[r²SCAN] Th3Pt4 (space group R-3), Ir substituting for Pt (site 3 of 3), 12.5% Ir: density of states within about 0.4 eV of the Fermi level = 0.613 states/eV per atom
[vdW-DF3-opt1] trigonal Mg3SnZn8 (space group P3m1), neutral vacancy on the zinc sublattice (site 3 of 4), 36-atom cell: density of states within about 0.4 eV of the Fermi level = 0.326 states/eV per atom
[r²SCAN+SOC] hexagonal Ga2Mg5Zn (space group P6_3/mmc), gold at the magnesium position (4-fold site), 1 in 30: density of states within about 0.4 eV of the Fermi level = 0.260 states/eV per atom
[BEEF-vdW] triclinic La4MgN (space group P-1): density of states within about 0.4 eV of the Fermi level = 1.139 states/eV per atom
[HSEsol] orthorhombic Mo3S4Te4V (space group Imm2), neutral vacancy on the molybdenum sublattice (4-fold site), 24-atom cell: density of states within about 0.4 eV of the Fermi level = 0.174 states/eV per atom
[r²SCAN+SOC] rhombohedral C3N2NbTi4 (space group R-3m), neutral vacancy on the niobium sublattice, 40-atom cell: density of states within about 0.4 eV of the Fermi level = 0.238 states/eV per atom
[HSE] orthorhombic Ir11Nb4Ta (space group Ama2), far pair: density of states within about 0.4 eV of the Fermi level = 0.345 states/eV per atom
[BEEF-vdW] trigonal Cu2LaNi2Sc (space group P-3m1): density of states within about 0.4 eV of the Fermi level = 0.676 states/eV per atom, energy of mixing from LaScCu4 and LaScNi4 in the P6/mmm structure = -12.91 meV/atom